Computed values

crystal  symmetry  system  functional  remark  substitution energy E_sub [eV]
In2BiSbTe4  P2/m, #10  I at the Te position (ITe) (next to 2 Bi, 3 In and 1 Sb), 1 in 16  MS1  doubtful: it includes the strain energy of another functional's geometry  0.37